Calculated properties

hybrid DFT (HSE06) predicts that interstitial nitrogen near the interface of SiO₂ on Si₃N₄ (amorphous SiO₂ layer, 1.7 Å away from interface 1, bonded to 3 silicon atom(s) when the charge is +1 and 2 when it is -3) (remark: one site in one model; a metastable level; includes a wider rearrangement of the stack; the defect moves or rebonds away from this site; not converged with the cell's size; its depth differs with its charge; this method missed its lab check) has a charge transition level above the a-Si₃N₄ VBM for -2 → -3, at the fixed geometry of the initial charge state of 3.09 eV, an energy gained by relaxing the defect in charge state -3 from the geometry of charge state -2 of 1.32 eV and a configuration-coordinate difference ΔQ between the -2 and -3 charge states of 3.1 amu^½ Å.